DFT results

With transition-state theory on PBEsol with r2SCAN+rVV10's prefactor, we obtain for a single Cu adatom at a B-type step on Cu(111) with Mg in every other edge site (remark: the same calculation in r2SCAN+rVV10 missed its lab check on barriers; the adatom is metastable, as it's lower once it enters or rearranges the surface; the added element's arrangement is assumed; the prefactor is assumed, and may be tenfold off) an exchange rate per path for step descent at 25 °C of 3e+09 s⁻¹, an exchange rate per path for step descent at 100 °C of 1.1e+10 s⁻¹ and an exchange rate per path for step descent at 250 °C of 5e+10 s⁻¹.

With transition-state theory on PBEsol, we obtain for an isolated Ru adatom at the B-type step of Ru(0001), triangular microfacet, with every third step-edge site occupied by W (remark: the same calculation in r2SCAN+rVV10 missed its lab check on barriers; the added element's arrangement is assumed; the prefactor is assumed, and may be tenfold off) an exchange rate per path for step descent at 25 °C of 0.026 s⁻¹, an exchange rate per path for step descent at 100 °C of 18 s⁻¹, an exchange rate per path for step descent at 250 °C of 32000 s⁻¹ and an exchange rate per path for step descent at 400 °C of 2e+06 s⁻¹.

Calculations on one adsorbed Rh atom at an A-type step (square microfacet) of Rh(111) with an alternating Rh–Si step edge with transition-state theory on PBEsol (remark: the same calculation in r2SCAN+rVV10 missed its lab check on barriers; the adatom is metastable, as it's lower once it enters or rearranges the surface; the added element's arrangement is assumed; the prefactor is assumed, and may be tenfold off; only a scale, as the barrier is under 3 kT) yield an exchange rate per path for step descent at 100 °C of 1.2e+11 s⁻¹, an exchange rate per path for step descent at 250 °C of 2.8e+11 s⁻¹ and an exchange rate per path for step descent at 400 °C of 4.4e+11 s⁻¹.

Calculations on a stepped Mo(110) surface with a single Ni adatom at a close-packed step with transition-state theory on RPBE with r2SCAN+rVV10's prefactor (remark: the same calculation in r2SCAN+rVV10 missed its lab check on barriers; the prefactor is assumed, and may be tenfold off) yield an exchange rate per path for step descent at 25 °C of 0.00012 s⁻¹, an exchange rate per path for step descent at 100 °C of 0.21 s⁻¹, an exchange rate per path for step descent at 250 °C of 990 s⁻¹ and an exchange rate per path for step descent at 400 °C of 110000 s⁻¹.

With transition-state theory on RPBE with r2SCAN+rVV10's prefactor, we obtain for one adsorbed Ir atom at an A-type step (square microfacet) of Ir(111) with an alternating Ir–In step edge (remark: the same calculation in r2SCAN+rVV10 missed its lab check on barriers; the adatom is metastable, as it's lower once it enters or rearranges the surface; the added element's arrangement is assumed; the prefactor is assumed, and may be tenfold off) an exchange rate per path for step descent at 25 °C of 1.3e+10 s⁻¹, an exchange rate per path for step descent at 100 °C of 3.6e+10 s⁻¹ and an exchange rate per path for step descent at 250 °C of 1.2e+11 s⁻¹.